KIn$_3$P$_2$Te$_2$ in P$\bar{4}$m2, No. 115
functional: DFT-r2SCAN
remark: doubtful: the cell is unstable against strain in DFT
elastic constant C11: 69.46 GPa
elastic constant C12: 10.13 GPa
elastic constant C13: 26.65 GPa
elastic constant C33: 62.95 GPa
elastic constant C44: -61.07 GPa